First-principles data

Sr3CuPtO6 (C2/c, No. 15), Cr_Pt, site fraction 1/4 by HSE06 (remark: not the ground state) → substitution energy -3.65 eV
MnAl2 (Fddd, No. 70), (010) surface, film thickness 5.9 Å by PBEsol → work function 4.75 eV
Mo5RuAl2 (P-4m2, No. 115), Cd_Al, site fraction 1/8 by PBEsol → density of states within about 0.4 eV of the Fermi level 0.568 states/eV per atom
FePt4Pd, (101) film, about 11 Å thick, with Au for the outermost Pt by r2SCAN → density of states within about 0.2 eV of the Fermi level 0.895 states/eV per atom, spin polarisation near the Fermi level -27.59 %, largest spin moment on one atom 3.349 μB